CoYSi$_2$ (space group Cmcm), (010) single crystal, transport along [001], fully diffuse surface scattering (p = 0) by r²SCAN + a Boltzmann size-effect model (remark: not checked against measurements; its bulk resistivity comes from a calculation that missed its lab check) → film resistivity ρ at t = 5 nm, T = 295 K 19.2 μΩ cm, film resistivity ρ at t = 10 nm, T = 295 K 17.4 μΩ cm, film resistivity ρ at t = 20 nm, T = 295 K 16.5 μΩ cm
Sn$_4$Ni$_3$ (space group C2/m), monocrystalline, zero surface specularity, mean over crystallographic orientations by RPBE + a Boltzmann size-effect model (remark: not checked against measurements; its bulk resistivity comes from a calculation that missed its lab check) → film resistivity ρ at t = 5 nm, T = 295 K 34.8 μΩ cm, film resistivity ρ at t = 10 nm, T = 295 K 26.5 μΩ cm, film resistivity ρ at t = 20 nm, T = 295 K 22.1 μΩ cm, film resistivity ρ at t = 50 nm, T = 295 K 19.4 μΩ cm
Au$_2$Ca (space group Imma), (011) single crystal, transport along [100], fully diffuse surface scattering (p = 0) by r²SCAN + a Boltzmann size-effect model (remark: not checked against measurements; its bulk resistivity comes from a calculation that missed its lab check) → film resistivity ρ at t = 5 nm, T = 295 K 18.9 μΩ cm, film resistivity ρ at t = 10 nm, T = 295 K 14.5 μΩ cm, film resistivity ρ at t = 20 nm, T = 295 K 12.1 μΩ cm
GaPtSc (space group Pnma), (001) single crystal, transport along [010], fully diffuse surface scattering (p = 0) by r²SCAN + a Boltzmann size-effect model (remark: not checked against measurements; its bulk resistivity comes from a calculation that missed its lab check) → film resistivity ρ at t = 5 nm, T = 295 K 38.9 μΩ cm, film resistivity ρ at t = 10 nm, T = 295 K 33.0 μΩ cm, film resistivity ρ at t = 20 nm, T = 295 K 30.1 μΩ cm
CoYGe$_2$ (space group Cmcm), (001) single crystal, transport along [100], fully diffuse surface scattering (p = 0) by r²SCAN + a Boltzmann size-effect model (remark: not checked against measurements; its bulk resistivity comes from a calculation that missed its lab check) → film resistivity ρ at t = 5 nm, T = 295 K 31.5 μΩ cm, film resistivity ρ at t = 10 nm, T = 295 K 24.1 μΩ cm, film resistivity ρ at t = 20 nm, T = 295 K 20.4 μΩ cm
Pt$_2$W (space group Immm), monocrystalline, zero surface specularity, mean over crystallographic orientations by r²SCAN + a Boltzmann size-effect model (remark: not checked against measurements; its bulk resistivity comes from a calculation that missed its lab check) → film resistivity ρ at t = 5 nm, T = 295 K 35.9 μΩ cm, film resistivity ρ at t = 10 nm, T = 295 K 29.1 μΩ cm, film resistivity ρ at t = 20 nm, T = 295 K 25.7 μΩ cm, film resistivity ρ at t = 50 nm, T = 295 K 23.6 μΩ cm